PtAuSb2 in P-3m1; PET-OMat-S (machine-learned potential); E_form -0.27 eV per atom
MnNi7 in Cmmm; optPBE-vdW; magnetic moment 0.89 μB/atom
Sc5RhNi4 in P4/mmm; OFR2; electronic density of states near the Fermi level (within about 0.2 eV) 0.598 states/eV per atom
Fe2Ni9Pb in P4/mmm; WC; electronic density of states near the Fermi level (within about 0.4 eV) 0.832 states/eV per atom; spin polarization around the Fermi energy -42.60 %; maximum spin magnetic moment on a single atom 2.887 μB